Task: estimate the AM05 result for a neutral vacancy on the Co sublattice (VCo) in rhombohedral Co3Fe4Mn in R-3m (32-atom cell).
Answer: DOS within ~0.4 eV of EF 0.833 states/eV per atom, spin polarization around the Fermi energy 13.09 %, total spin magnetic moment of the cell 69.73 μB and highest spin magnetic moment among all atomic sites 2.817 μB

Task: estimate the DFT (PBEsol) result for orthorhombic CaFePRuSi in Imm2.
Answer: DOS within ~0.4 eV of EF 0.660 states/eV per atom and E_mix (ref. CaFe2SiP and CaRu2SiP, both I4mm) 27.51 meV per atom

Q: What does DFT-LDA give for tetragonal IrRu in I4_1/amd?
A: The DOS within ~0.4 eV of EF is 0.960 states/eV per atom.

Task: estimate the r2SCAN meta-GGA result for a neutral vacancy on the Ir sublattice (VIr) in monoclinic IrSn4 in C2/m (30-atom cell).
Answer: DOS within ~0.4 eV of EF 0.379 states/eV per atom

Task: estimate the rev-vdW-DF2 result for a neutral vacancy on the Pt sublattice (VPt) (site 1 of 3) in tetragonal Al3La2Pt4Sn in P-4m2 (30-atom cell).
Answer: DOS within ~0.4 eV of EF 0.552 states/eV per atom

Q: What does r2SCAN meta-GGA give for tetragonal SnTa3 in P4/mmm?
A: The DOS within ~0.4 eV of EF is 0.653 states/eV per atom.

Q: What does r2SCAN meta-GGA give for a neutral O interstitial in VNbMo2O10 in P4mm (28-atom cell)?
A: The DOS within ~0.4 eV of EF is 0.020 states/eV per atom, the total spin magnetic moment of the cell is 2 μB, the highest spin magnetic moment among all atomic sites is 0.717 μB and the spin polarization around the Fermi energy is 66.15 %.

Q: What does OFR2 give for substitutional Te on the Cd site (TeCd) in rocksalt cadmium monoxide (6.25% Te)?
A: The DOS within ~0.4 eV of EF is 0.070 states/eV per atom.

Task: estimate the DFT (PBEsol) result for In substituting for Al (site 1 of 3) in Pd4NiAl5 in P4/mmm (1 in 20).
Answer: DOS within ~0.4 eV of EF 0.348 states/eV per atom

Q: What does SG4 give for cubic K2NbO6Ru in Fm-3m?
A: The DOS within ~0.4 eV of EF is 0.490 states/eV per atom.

Q: What does r²SCAN+rVV10 give for substitutional Pb on the Sb site (PbSb) in tetragonal Sb2SiY4 in I-42d (1 in 8)?
A: The DOS within ~0.4 eV of EF is 0.739 states/eV per atom.

Q: What does DFT-LDA give for orthorhombic HfRh3Ta2Zn6 in Cmm2?
A: The DOS within ~0.4 eV of EF is 0.506 states/eV per atom.